Task: estimate the PBEsol on r2SCAN+rVV10 geometries result for the perovskite phase of NdLuO3 (SG Pnma, σij = 0, pseudocubic a ≤ b ≤ c) (remark: not checked against measurements).
Answer: mean Born effective charge of Nd along a 4.15 e, mean Born effective charge of Nd along b 4.15 e, mean Born effective charge of Nd along c 3.52 e, mean Born effective charge of Lu along a 3.85 e, mean Born effective charge of Lu along b 3.85 e and mean Born effective charge of Lu along c 3.76 e

Q: What does binary-encounter-Bethe (BEB) theory on Hartree-Fock orbitals with an ωB97M-V threshold give for gaseous Zr(vinyl)Cl3 (name: trichloro(vinyl)zirconium) (remark: not checked against measurements; Hartree-Fock's electronic state may differ from DFT's)?
A: The peak total electron-impact ionization cross section is 17.2 Å² and the electron energy at the peak of the ionization cross section is 73 eV.

Q: What does PBEsol give for boron incorporated on the phosphorus sublattice (BP) in InP (in the q = -2 charge state)?
A: The on-site force constant of B (in any direction) is 11.8 eV/Å².

Task: estimate the ωB97M-V//ωB97X-D3(BJ) result for the gas-phase dissociation GeEt4⁺ → GeEt3⁺ + C2H5 (remark: not checked against measurements).
Answer: dissociation energy at 0 K 0.96 eV